Simulation summary

C₂₀H₆F₁₂O₁₂S₄ [P1̄, triclinic] | r2SCAN+rVV10 | shortest C–H distance: 1.08 Å | shortest C–F distance: 1.32 Å | shortest C–C bond length: 1.36 Å | shortest C–O distance: 1.39 Å | shortest O–S distance: 1.42 Å
PbHg2TeO6 [R-3] | DFT-r2SCAN | shortest Te–O distance: 1.94 Å | shortest Hg–O distance: 2.20 Å | shortest Pb–O distance: 2.49 Å
PuCaGe₂O₇ [C2, monoclinic] | DFT-r2SCAN | shortest Ge–O distance: 1.75 Å | shortest Pu–O distance: 2.22 Å | shortest Ca–O distance: 2.32 Å
C26H36Br2N4O6 [P-1] | r2SCAN+rVV10 | shortest C–Br distance: 1.89 Å
CuPd₂Ni [Fm3̄m, cubic] | DFT-r2SCAN | shortest Ni–Pd distance: 2.57 Å | shortest Pd–Cu distance: 2.57 Å
C24H24CuN6O14S2 [P-1] | r2SCAN+rVV10 | shortest H–O distance: 0.97 Å | shortest N–H distance: 1.02 Å | shortest H–C distance: 1.08 Å | shortest C–O distance: 1.23 Å | shortest N–C distance: 1.29 Å | shortest C–C bond length: 1.39 Å
Zn₂Pt₄Y₃ [C2/m, monoclinic] | DFT-r2SCAN | shortest Pt–Zn distance: 2.52 Å | shortest Y–Pt distance: 2.90 Å
IrCrSrO₆ [P312, trigonal] | DFT-r2SCAN | shortest Cr–O distance: 1.89 Å | shortest Ir–O distance: 1.93 Å | shortest Sr–O distance: 2.52 Å
Y2TeO6 [P321] | DFT-r2SCAN | shortest Te–O distance: 1.92 Å | shortest Y–O distance: 2.20 Å
Ag₂Ba₅N₂ [C2/m, monoclinic] | r2SCAN+rVV10 | shortest Ba–N distance: 2.41 Å | shortest Ag–Ag bond length: 2.74 Å
C₁₃H₁₁FeNO [P1̄, triclinic] | r2SCAN+rVV10 | shortest H–C distance: 1.08 Å | shortest N–C distance: 1.16 Å | shortest C–O distance: 1.23 Å | shortest C–C bond length: 1.41 Å | shortest Fe–C distance: 2.01 Å
Zn₁₇HfLa [R3m, rhombohedral] | DFT-r2SCAN | shortest Zn–Zn bond length: 2.52 Å | shortest Hf–Zn distance: 2.92 Å | shortest La–Zn distance: 3.14 Å
Hg₃CeSe₂F₆ [C2/m, monoclinic] | r2SCAN+rVV10 | shortest Ce–F distance: 2.19 Å | shortest Hg–Se distance: 2.48 Å
RhVSe4 [P-1] | r2SCAN+rVV10 | shortest Rh–Se distance: 2.48 Å | shortest V–Se distance: 2.49 Å
nickel monotelluride (NiTe) [P4/nmm, tetragonal] | r2SCAN+rVV10 | shortest Ni–Te distance: 2.50 Å
Ge₂WF₈ [P1̄, triclinic] | r2SCAN+U+rVV10 | shortest Ge–F distance: 1.87 Å | shortest W–F distance: 1.92 Å
Sn₂La₅Ge₂ [Cmce, orthorhombic] | DFT-r2SCAN | shortest Ge–Ge bond length: 2.77 Å | shortest La–Ge distance: 3.28 Å | shortest La–Sn distance: 3.30 Å
Pd₁₂Cr₃V [P4/mmm, tetragonal] | DFT-r2SCAN | shortest Pd–Pd bond length: 2.72 Å | shortest V–Pd distance: 2.72 Å | shortest Cr–Pd distance: 2.75 Å
CaSr₂Te₃ [P3̄m1, trigonal] | r2SCAN+rVV10 | shortest Ca–Te distance: 3.21 Å | shortest Sr–Te distance: 3.31 Å
LiCs₂AsI₆ [Fm3̄m, cubic] | r2SCAN+rVV10 | shortest As–I distance: 2.86 Å | shortest Li–I distance: 2.95 Å | shortest Cs–I distance: 4.11 Å
Pt₃Co [I4/mmm, tetragonal] | DFT-r2SCAN | shortest Co–Pt distance: 2.73 Å | shortest Pt–Pt bond length: 2.73 Å
V₂BaTeO₈ [C2/m, monoclinic] | DFT-r2SCAN | shortest V–O distance: 1.65 Å | shortest Te–O distance: 2.10 Å | shortest Ba–O distance: 2.75 Å
Rh₄Fe₃Mn [P4/mmm, tetragonal] | DFT-r2SCAN | shortest Fe–Rh distance: 2.59 Å | shortest Mn–Rh distance: 2.62 Å
CaMgCo2F8 [Cmmm] | r2SCAN+U | shortest Mg–F distance: 1.99 Å | shortest Co–F distance: 2.01 Å | shortest Ca–F distance: 2.20 Å